DFT results

| Formula | Functional | Remark | Result |
|---|---|---|---|
| a-B₃₅Fe₃₅Ni₃₀ | r²SCAN | a learned potential made the glass | harmonic heat capacity (500 K) 0.561 J/(g K); harmonic heat capacity (600 K) 0.575 J/(g K) |
| amorphous Co54B26Fe20 | r²SCAN | a learned potential made the glass | harmonic heat capacity (500 K) 0.508 J/(g K); harmonic heat capacity (600 K) 0.518 J/(g K) |
| non-crystalline 49.3La₂O₃-50.7BaO (mol%) | r2SCAN+rVV10 | a learned potential made the glass | harmonic heat capacity (100 K) 0.184 J/(g K); harmonic heat capacity (150 K) 0.246 J/(g K); harmonic heat capacity (200 K) 0.283 J/(g K); harmonic heat capacity (250 K) 0.307 J/(g K); harmonic heat capacity (300 K) 0.321 J/(g K); harmonic heat capacity (400 K) 0.338 J/(g K) |
| non-crystalline 54ZnO-30GeO₂-16SnO₂ (mol%) | r2SCAN+rVV10 | a learned potential made the glass | harmonic heat capacity (500 K) 0.549 J/(g K); harmonic heat capacity (600 K) 0.568 J/(g K) |
| amorphous Ga36In32Zn32 oxide | r2SCAN+rVV10 | a learned potential made the glass | harmonic heat capacity (500 K) 0.506 J/(g K); harmonic heat capacity (600 K) 0.521 J/(g K) |
| amorphous Ge38Sn5Se57 | r2SCAN+rVV10 | a learned potential made the glass | harmonic heat capacity (100 K) 0.223 J/(g K); harmonic heat capacity (150 K) 0.265 J/(g K); harmonic heat capacity (200 K) 0.285 J/(g K); harmonic heat capacity (250 K) 0.296 J/(g K); harmonic heat capacity (300 K) 0.302 J/(g K); harmonic heat capacity (400 K) 0.309 J/(g K) |
| non-crystalline As₃₂Ge₁₈Se₃₁S₁₉ | r2SCAN+rVV10 | a learned potential made the glass | harmonic heat capacity (100 K) 0.231 J/(g K); harmonic heat capacity (150 K) 0.286 J/(g K); harmonic heat capacity (200 K) 0.316 J/(g K); harmonic heat capacity (250 K) 0.333 J/(g K); harmonic heat capacity (300 K) 0.343 J/(g K); harmonic heat capacity (400 K) 0.354 J/(g K) |
| non-crystalline Ge₅₀Te₂₀Se₃₀ | r2SCAN+rVV10 | a learned potential made the glass | harmonic heat capacity (100 K) 0.212 J/(g K); harmonic heat capacity (150 K) 0.249 J/(g K); harmonic heat capacity (200 K) 0.265 J/(g K); harmonic heat capacity (250 K) 0.274 J/(g K); harmonic heat capacity (300 K) 0.279 J/(g K); harmonic heat capacity (400 K) 0.284 J/(g K) |
| non-crystalline 55ZrO₂-45TiO₂ (mol%) | r2SCAN+rVV10 | a learned potential made the glass | harmonic heat capacity (500 K) 0.639 J/(g K); harmonic heat capacity (600 K) 0.661 J/(g K) |
| amorphous Al61B39 oxide | r2SCAN+rVV10 | a learned potential made the glass | harmonic heat capacity (500 K) 1.09 J/(g K); harmonic heat capacity (600 K) 1.16 J/(g K) |
| non-crystalline 64.8HfO₂-11.7La₂O₃-23.5TiO₂ (mol%) | r2SCAN+rVV10 | a learned potential made the glass | harmonic heat capacity (100 K) 0.137 J/(g K); harmonic heat capacity (150 K) 0.203 J/(g K); harmonic heat capacity (200 K) 0.254 J/(g K); harmonic heat capacity (250 K) 0.292 J/(g K); harmonic heat capacity (300 K) 0.320 J/(g K); harmonic heat capacity (400 K) 0.354 J/(g K) |
| non-crystalline 56Al₂O₃-22B₂O₃-22Y₂O₃ (mol%) | r2SCAN+rVV10 | a learned potential made the glass | harmonic heat capacity (500 K) 0.837 J/(g K); harmonic heat capacity (600 K) 0.883 J/(g K) |
| non-crystalline Ge₃₅Sb₈Se₅₇ | r2SCAN+rVV10 | a learned potential made the glass | harmonic heat capacity (500 K) 0.305 J/(g K); harmonic heat capacity (600 K) 0.307 J/(g K) |
| non-crystalline 42.9Al₂O₃-37.1ZrO₂-20MgO (mol%) | r2SCAN+rVV10 | a learned potential made the glass | harmonic heat capacity (500 K) 0.801 J/(g K); harmonic heat capacity (600 K) 0.838 J/(g K) |
| amorphous Hf60La40 oxynitride with 46% N | r2SCAN+rVV10 | a learned potential made the glass | harmonic heat capacity (100 K) 0.129 J/(g K); harmonic heat capacity (150 K) 0.180 J/(g K); harmonic heat capacity (200 K) 0.217 J/(g K); harmonic heat capacity (250 K) 0.245 J/(g K); harmonic heat capacity (300 K) 0.265 J/(g K); harmonic heat capacity (400 K) 0.289 J/(g K) |
| non-crystalline 87.2SiO₂-6.4Na₂O-6.4CaO (mol%) | r2SCAN+rVV10 | a learned potential made the glass | harmonic heat capacity (100 K) 0.289 J/(g K); harmonic heat capacity (150 K) 0.440 J/(g K); harmonic heat capacity (200 K) 0.565 J/(g K); harmonic heat capacity (250 K) 0.668 J/(g K); harmonic heat capacity (300 K) 0.754 J/(g K); harmonic heat capacity (400 K) 0.884 J/(g K) |
| non-crystalline Al₀.₅₆Si₀.₄₄O₁.₀₆₇N₀.₄₃₆ | r2SCAN+rVV10 | a learned potential made the glass | harmonic heat capacity (100 K) 0.215 J/(g K); harmonic heat capacity (150 K) 0.379 J/(g K); harmonic heat capacity (200 K) 0.525 J/(g K); harmonic heat capacity (250 K) 0.648 J/(g K); harmonic heat capacity (300 K) 0.749 J/(g K); harmonic heat capacity (400 K) 0.896 J/(g K) |
| non-crystalline As₃₀Si₂₄Te₂₆Se₂₀ | r2SCAN+rVV10 | a learned potential made the glass | harmonic heat capacity (100 K) 0.199 J/(g K); harmonic heat capacity (150 K) 0.243 J/(g K); harmonic heat capacity (200 K) 0.268 J/(g K); harmonic heat capacity (250 K) 0.283 J/(g K); harmonic heat capacity (300 K) 0.293 J/(g K); harmonic heat capacity (400 K) 0.303 J/(g K) |
| amorphous Ge45Te39Se16 | r2SCAN+rVV10 | a learned potential made the glass | harmonic heat capacity (100 K) 0.199 J/(g K); harmonic heat capacity (150 K) 0.229 J/(g K); harmonic heat capacity (200 K) 0.242 J/(g K); harmonic heat capacity (250 K) 0.249 J/(g K); harmonic heat capacity (300 K) 0.253 J/(g K); harmonic heat capacity (400 K) 0.257 J/(g K) |
| a-Fe₆₂B₂₆Mo₁₂ | r²SCAN | a learned potential made the glass | harmonic heat capacity (500 K) 0.475 J/(g K); harmonic heat capacity (600 K) 0.485 J/(g K) |
| amorphous C53B47 at 2.710 g/cm³ | r2SCAN+rVV10 | a learned potential made the glass | harmonic heat capacity (500 K) 1.47 J/(g K); harmonic heat capacity (600 K) 1.63 J/(g K) |
| amorphous Si47Te53 | r2SCAN+rVV10 | a learned potential made the glass | harmonic heat capacity (500 K) 0.296 J/(g K); harmonic heat capacity (600 K) 0.300 J/(g K) |
| amorphous Al71Si15Ca14 oxide | r2SCAN+rVV10 | a learned potential made the glass | harmonic heat capacity (500 K) 0.978 J/(g K); harmonic heat capacity (600 K) 1.03 J/(g K) |
| non-crystalline As₃₆Ge₂₇Te₃₇ | r2SCAN+rVV10 | a learned potential made the glass | harmonic heat capacity (500 K) 0.262 J/(g K); harmonic heat capacity (600 K) 0.263 J/(g K) |
| non-crystalline Si₂₆As₁₄Te₄₈S₁₂ | r2SCAN+rVV10 | a learned potential made the glass | harmonic heat capacity (500 K) 0.290 J/(g K); harmonic heat capacity (600 K) 0.293 J/(g K) |
| non-crystalline Ge₃₅Te₄₆Se₁₉ | r2SCAN+rVV10 | a learned potential made the glass | harmonic heat capacity (100 K) 0.190 J/(g K); harmonic heat capacity (150 K) 0.218 J/(g K); harmonic heat capacity (200 K) 0.231 J/(g K); harmonic heat capacity (250 K) 0.238 J/(g K); harmonic heat capacity (300 K) 0.242 J/(g K); harmonic heat capacity (400 K) 0.246 J/(g K) |
| a-Fe₇₃B₁₅Ti₁₂ | r²SCAN | a learned potential made the glass | harmonic heat capacity (500 K) 0.490 J/(g K); harmonic heat capacity (600 K) 0.498 J/(g K) |
| non-crystalline 60In₂O₃-30.4ZnO-9.6SnO₂ (mol%) | r2SCAN+rVV10 | a learned potential made the glass | harmonic heat capacity (500 K) 0.432 J/(g K); harmonic heat capacity (600 K) 0.443 J/(g K) |
| non-crystalline C₈₀H₂₀ (ρ = 2.310 g/cm³) | r2SCAN+rVV10 | a learned potential made the glass | harmonic heat capacity (500 K) 1.39 J/(g K); harmonic heat capacity (600 K) 1.60 J/(g K) |
| a-Fe₆₀B₂₈Ni₁₂ | r²SCAN | a learned potential made the glass | harmonic heat capacity (500 K) 0.531 J/(g K); harmonic heat capacity (600 K) 0.543 J/(g K) |
| amorphous B55Si24N21 at 2.446 g/cm³ | r2SCAN+rVV10 | a learned potential made the glass; the alloy has partly unmixed | harmonic heat capacity (100 K) 0.221 J/(g K); harmonic heat capacity (150 K) 0.418 J/(g K); harmonic heat capacity (200 K) 0.603 J/(g K); harmonic heat capacity (250 K) 0.765 J/(g K); harmonic heat capacity (300 K) 0.900 J/(g K); harmonic heat capacity (400 K) 1.10 J/(g K) |
| non-crystalline 39.1Ta₂O₅-43.8HfO₂-17.2Al₂O₃ (mol%) | r2SCAN+rVV10 | a learned potential made the glass | harmonic heat capacity (500 K) 0.378 J/(g K); harmonic heat capacity (600 K) 0.393 J/(g K) |